crystal & symmetry & case & theory & remark & result \\
\hline
formation of HCO* and OH* from HCOOH* on molybdenum (110) precovered with N(CH$_3$)$_2$ at an areal density of 4.5 × 10¹⁴ cm⁻² & - & 1.12 nm² cell & RPBE//rev-vdW-DF2 & not checked against measurements; the layer rearranges into a higher form than its reference, and a lower one may exist & reaction energy with each species adsorbed separately -1.09 eV \\
free-standing (01$\bar{1}$1) film of 6 cation layers cut from hexagonal (P-3m1) La$_2$O$_3$ & - & indexed on a 3.9 × 3.9 × 6.1 Å cell, 2×1 cell, with 8 H2O taken up on each face per 55 Å² cell & one-shot HSE06 on r²SCAN+rVV10 orbitals and geometries & the same calculation in r2SCAN+rVV10 missed its lab check & E$_{surf}$ (mean of both faces, relative to the crystal and free H2O at 0 K) -1.15 J/m^2; binding energy per adsorbed H$_2$O relative to the pristine film (negative for favorable binding) -0.779 eV \\
4H-SiC(0001), with one H on each top Si atom & - & etch step (*C)3Si• + CH2F2(g) → (*C)3SiF + CH2F(g) (the dangling bond taking F from CH2F2), 0.98 nm² cell & r²SCAN+rVV10 & not checked against measurements; on the hexagonally stacked one of this polytype's two terraces & reactant adsorption energy (negative if bound) -0.15 eV; reaction energy ΔE$_r$ (free reactants → free products) -1.49 eV; final-state energy relative to the separated reactants (products still adsorbed) -1.64 eV; desorption energy of the gas-phase product 0.15 eV \\
adsorbate-free Si(111) (2×2) surface with adatoms and rest atoms & - & O atom (bonded to H and C; donating an H bond to O) of intact adsorbed acetylacetone (enol), coverage 0.65 per nm² & HSE06 ΔSCF on r²SCAN+rVV10 geometries & not checked against measurements; the real surface's full reconstruction is left out; at best metastable, as a reacted form is lower & O 1s core-level shift (CLS) vs. O bonded to H and C in gas-phase Hacac -1.89 eV \\
a-Ga$_2$O$_3$ & - & O atom (neighbours Ga at 1.75 Å (which has 4 O), Ga at 1.80 Å (4 O); 2.48 Å from the defect) at an O vacancy holding two H (charge 0; as two H on metals; the missing O was bonded to 3 Ga; nearest metals Ga at 1.9 Å, Ga at 2.2 Å, Ga at 2.6 Å, Ga at 2.7 Å and Ga at 2.9 Å) & r2SCAN & such values missed their lab check; a learned potential made the glass & ¹⁷O NMR quadrupolar coupling parameter C_Q -6.61 MHz; asymmetry parameter of the nuclear quadrupole interaction 0.74 \\
cleavage of the Si–O bond of Si(OH)$_3$-OH by F⁻ in water & - & 2 further explicit waters, etchant at 1 mol/L, associative path & LC-ωPBE-D3(BJ)/SMD//B3LYP-D4 & this method missed its lab check & reactant-complex free energy at 25 °C, referenced to the free reactants 2.3 kJ mol⁻¹; Gibbs free energy of the first transition state (Si-F bond formation) relative to the separated reactants at 25 °C 27.5 kJ mol⁻¹; Gibbs energy of the addition intermediate at 25 °C measured from the isolated reactants 20.1 kJ mol⁻¹; Gibbs free energy of TS2 (Si–O bond cleavage with H transfer) relative to the separated reactants at 25 °C 71.7 kJ mol⁻¹; Gibbs energy ΔG of the post-reactive complex relative to the reactants at infinite separation (25 °C) 19.3 kJ mol⁻¹ \\
cubic diamond (carbon) & - & As-Mg pair (As$_{C}$–Mg$_{C}$), charge 0, spin 1/2, about C3v symmetry, nucleus: C with 4 C at 1.49 to 1.55 Å, 4.84 Å from the atom with the most spin, mean of 3 alike & DD-PBE0 on HSE06 geometries & - & ¹³C isotropic hyperfine parameter a$_{iso}$ 5.18 MHz; b(¹³C) (where A∥ = a + 2b) 0.91 MHz; spin-up minus spin-down electron count in the atom's Voronoi cell 0.007 electrons \\
non-crystalline HfO$_2$ carrying 6.7 fluorine atoms per nm² of surface & - & Br atom (bonded to H, and to Hf of the surface; donating an H bond to F) of intact adsorbed HBr, coverage 0.84 per nm² & r²SCAN+rVV10 & one small patch, and a learned potential made the glass; the surface is metastable, as it has a lower form; at best metastable, as a reacted form is lower; a bond of the surface opens & interatomic distance between bonded Br and H atoms 1.57 Å; Br(adsorbate)-Hf(surface) bond distance 2.82 Å; H···F distance of the donated hydrogen bond 1.30 Å; z − z(top heavy atom of the adsorbate-free surface) 0.0 Å \\
polar Pca2₁ phase of HfO$_2$ doped with N on 3.12% of anion sites and compensated by vacancies on 1.56% of O sites & - & (001) film at -2% biaxial strain, Hf32O61N2 cell, single domain, axis 1 the long one and 3 along the polarization as counted from fluorite & PBEsol & not checked against measurements & elastic stiffness constant C$_{11}$ 455 GPa; elastic stiffness constant C$_{22}$ 405 GPa; elastic stiffness constant C$_{33}$ 431 GPa; elastic stiffness constant C$_{23}$ 155 GPa; elastic stiffness constant C$_{13}$ 146 GPa; elastic stiffness constant C$_{12}$ 201 GPa \\
Zn/wurtzite ZnO(10$\bar{1}$0) (single adatom, bare surface) & - & unreacted with the surface & rev-vdW-DF2 & the same calculation in r2SCAN+rVV10 missed its lab check & adsorption energy relative to the isolated gas-phase atom (positive = exothermic) 0.79 eV \\
ZrN(100) + 19.1 H/nm² (adsorbed on the bare surface) & - & 0.84 nm² cell & r²SCAN+rVV10 & a rebuilt layer, which a real surface needn't reach & surface work function 3.38 eV; work function change relative to the unmodified surface 1.10 eV \\
monolayer of WS2 & - & recoil ejection of S from the surface, kick 50° from the outward normal at a random open azimuth to the S atom, which has 3 S-W bonds to the surface and is outermost, 1.39 nm² cell at 0 K & PBEsol on r²SCAN geometries & not checked against measurements & unrelaxed binding energy of S (cost of removal as a neutral atom, all atoms fixed) 6.84 eV \\
amorphous SiO$_2$ surface with a coverage of 4.1 OH/nm² & - & etch step (*O)2SiF2 + HF(g) + iPrOH(g) → (*O)SiF3 + *OH + CH3(CH(CH3)(OH))(g) (HF breaking the Si-O back bond, with iPrOH as the proton's relay; once the site has reacted with 1 HF), at the Si that starts bonded to F at 1.57, F at 1.58, O at 1.60 and O at 1.61 Å, whose 1.61 Å bond breaks, 1.45 nm² cell & HSE06-D3(BJ)//r²SCAN+rVV10 with a CCSD(T) cluster correction & not checked against measurements; one patch of a glass that a learned potential made; one site of one small amorphous model; the surface is metastable, as it has a lower form & pre-reaction coadsorption energy of the two molecules (negative values indicate binding) -1.56 eV \\
second intermediate in the aqueous cleavage of the Si-N bond of Si(NHSiH3)2(NH2)-NHSiH3 (a cluster model of silicon nitride) by HF with H3PO4 & - & 3 further explicit waters, etchant at 1 mol/L, its parts already together, associative path; at this point: adduct & B3LYP-D4/C-PCM & - & length of the Si–N bond to the leaving group 1.856 Å; new Si–F bond length 1.728 Å; angle subtended at the central atom by the added group and the leaving group 89 degrees \\
Ge(111):H with one H per top Ge & - & etch step Br2(g) → Br (on a further Ge and a further Ge) + Br (on a further H), with the surface's Ge-Ge and Ge-H parted, which frees HBr (the first reaction of Br2 near the Ge-Ge back bond of (*Ge)GeBr3; once the site has reacted with 2 HBr), 1.25 nm² cell & rev-vdW-DF2//r²SCAN+rVV10 & not checked against measurements & adsorption energy before reaction (negative if bound) -0.48 eV; reaction energy relative to the separated reactants 0.00 eV \\
wurtzite AlN with Mg on 16.7% of the cation sites and Si on 16.7% of the cation sites & - & (0001) film at +1% biaxial strain, one quasi-random Al32Mg8Si8N48 cell, uniform polarization reversal through the layered hexagonal structure & r²SCAN+rVV10 & this method missed its lab check; real films switch at far lower fields & intrinsic coercive field for forward switching, from the steepest slope of the energy path 35.2 MV/cm; homogeneous-switching coercive field from the path's steepest slope, backward 35.4 MV/cm \\
gas-phase formation of RuOCl$_2$F$_2$ and HF from RuOClF$_3$ and HCl by protonolysis & - & - & PW6B95-D3(BJ)//ωB97X-D3(BJ) & the same calculation in ωB97M-V missed its lab check on activation energies & ΔH‡(298 K) relative to separated reactants on the singlet surface 31.1 kJ mol⁻¹ \\
polar orthorhombic Hf$_{0.5}$Zr$_{0.5}$O$_2$ (space group 29) with a cation-site Sn fraction of 6.25% & - & (001) film at 0% biaxial strain, one quasi-random Hf15Zr15Sn2O64 cell & r²SCAN+rVV10 & - & mean interatomic distance from Sn to its bonded neighbors 2.114 Å \\
wurtzite aluminum nitride & P6$_3$mc & Pt on the Al site, charge +1, 2 unpaired electrons & PBEsol & its small supercell probably lowers the symmetry & Pt–N distance to the 3 nearest N neighbors 2.04 Å; longitudinal force constant Φ$_L$(Pt–N) for the 3 N atoms nearest to Pt 7.4 eV/Å²; distance between Pt and its 4th closest N neighbour 2.04 Å; Pt–N stretching force constant for the 4th nearest N atom 9.9 eV/Å² \\
c-indium sesquioxide & - & Zn-H pair (Zn$_{In}$–H$_{i}$), on the In site with 6 O neighbours at a mean 2.19 Å, net spin 1 μB at charge +1 and 0 μB at charge 0, in a metastable form at charge 0 & DD-r²SCAN & - & offset ΔQ of the potential energy curve minima for charge states +1 and 0 3.35 amu^½ Å; largest shift in atomic position between the relaxed +1 and 0 charge states 0.27 Å \\
HfZrO4 & Pc & W on Hf's site next to Y on Hf's site, polar orthorhombic phase, Hf and Zr in alternate (001) planes, charge 0, spin 1/2, about C1 symmetry, nucleus: Zr with 7 O at 2.02 to 2.27 Å, 3.41 Å from the atom with the most spin & PBEsol on HSE06 geometries & - & spin-up minus spin-down electron count in the atom's Voronoi cell 0.014 electrons \\
the gas-phase dissociation NbCl5(NCMe) → NbCl5 + MeCN & - & NCMe: acetonitrile & ωB97M-V//ωB97X-D3(BJ) & not checked against measurements & bond dissociation energy at 0 K 0.75 eV \\
tetragonal barium titanium oxide & - & Sr on the Ti site & r²SCAN with HSE06 band edges & the perfect host is probably unstable at 0 K; a further charge may be stable & upper limit of the stable charge-state range 0.00 e; lowest stable charge state q -2 e \\
monoclinic ZrO2 & P21/c & N on O's site next to Sc on Zr's site, charge +1, spin 1/2, on the O site with 3 Zr at a mean 2.09 Å, about C1 symmetry, nucleus: O with 3 Zr at 2.06 to 2.13 Å, 2.75 Å from the atom with the most spin & HSE06 & - & p contribution to the site's PAW-sphere spin magnetisation 0.021 electrons \\
β-phase Si$_3$N$_4$ (0001) surface with areal densities of 6.0 NH$_2$/nm² and 6.0 NH/nm² & - & band of the rock of NH2 bonded to Si (mixed with the Si-N stretch of NH2 bonded to Si; the higher in wavenumber of 2 such; 4 modes per cell) at the reacting site after the step N-H* + MoF6 → N-MoF5* + HF, 1.5 nm² cell & r²SCAN+rVV10 & other bonds also changed, which the equation doesn't show; the product may have lower forms & weight of the assigned motion in the band 66 % \\
V_O defect in the interface region of a-La$_2$O$_3$ on a-HfO$_2$ & - & 3.2 Å into the amorphous HfO2 from interface 2, at a site bonded to 3 Hf & r2SCAN & one site in one model; not converged with the cell's size; a lower structure may be missing; the same calculation in HSE06 missed its lab check & spacing of the (q/q−1) and (q+1/q) charge transition levels, U_eff = ε(q/q−1) − ε(q+1/q), at q = +1 0.15 eV \\
gas-phase formation of WH$_2$Br$_3$ and HBr from WHBr$_4$ and H$_2$ by protonolysis & - & - & transition-state theory with Eckart tunneling on r²SCAN-D4//ωB97X-D3(BJ) (ωB97X-V for some structures) & the same calculation in ωB97M-V missed its lab check on rates; strong spin-orbit coupling is left out & log10 of the bimolecular rate constant in cm³/(molecule·s) at 100 °C (high-pressure limit) -23.3; log10 of the bimolecular rate constant in cm³/(molecule·s) at 200 °C (high-pressure limit) -20.8; log10 of the bimolecular rate constant in cm³/(molecule·s) at 300 °C (high-pressure limit) -19.2; log10 of the bimolecular rate constant in cm³/(molecule·s) at 400 °C (high-pressure limit) -18.1 \\
O grain-boundary diffusion in the Σ = 11 (332)[1$\bar{1}$0] symmetric tilt GB of FCC Cu & - & - & r2SCAN & this method missed its lab check & interstitial O E$_m$ ∥ [1$\bar{1}$0] 0.28 eV; interstitial O E$_m$ ∥ [11$\bar{3}$] 1.24 eV \\
gas-phase formation of PtClF$_5$ and HF from PtF$_6$ and HCl by protonolysis & - & - & PBE0-D3(BJ)//ωB97X-D3(BJ) & the same calculation in ωB97M-V missed its lab check on transition metals' reaction enthalpies; strong spin-orbit coupling is left out & H(products) − H(reactants) at 298 K -81.4 kJ mol⁻¹ \\
2H-molybdenum(IV) sulfide & P6$_3$/mmc & vacancy-H pair (v$_{Mo}$–H$_{i}$), 2H polytype, at the measured lattice, charge -3, Cs symmetry, local vibrational mode: the 3rd highest of 3, a bend or wag of H across its bond to S & RPBE & the structure may be metastable in r2SCAN & harmonic vibrational wavenumber 637 1/cm \\
ordered Mg$_{0.5}$Zn$_{0.5}$Se & P$\bar{4}$m2 & Nb on the Mg site, an ordered alloy, with the pure elements as reservoirs & rev-vdW-DF2 with HSE06 band edges & not checked against measurements & formation energy for E$_F$ in the middle of the band gap 2.96 eV; q minimizing the formation energy E$_f$(q) at E$_F$ = E$_g$/2 above the VBM 1 e \\
Ir(111)-(2×2) with 0.25 ML of O in fcc sites & - & C atom (bonded to 3 H and N; C-N 1.45 Å) of intact adsorbed AlH3(NMe3), coverage 0.98 per nm² & r²SCAN ΔSCF on r²SCAN+rVV10 geometries & its lab check passed, but had no case like this; at best metastable, as a reacted form is lower & E$_B$(C 1s) (E$_F$ = 0, calibrated to one experimental line) 284.33 eV \\